DFT results

With RPBE on r2SCAN geometries, we obtain for a recoiling C atom in SiC (P63mc, hexagonal) (4H polytype, on one of the polytype's inequivalent sites, bonded to 4 Si, 192-atom cell at 0 K, kicked about 3° off the line of one of its bonds, away from that neighbour, 68° from pointing at a bonded neighbour, 112° from the c axis, on a line that passes 1.6 Å from the Si atom 3.2 Å ahead, one trajectory after a recoil of 22.6 eV) (remark: not checked against measurements) an excess potential energy ΔE_pot over the pristine lattice at the trajectory's highest-energy snapshot of 17.69 eV.
With HSE06 on r2SCAN geometries, we obtain for a recoiling B atom in BN (F-43m, cubic) (bonded to 4 N, 184-atom cell at 0 K, kicked along [1 1 0.17], 28° from pointing at a bonded neighbour, on a line that passes 0.3 Å from the B atom 2.5 Å ahead, one trajectory after a recoil of 51.4 eV) (remark: not checked against measurements) an excess potential energy ΔE_pot over the pristine lattice at the trajectory's highest-energy snapshot of 40.87 eV.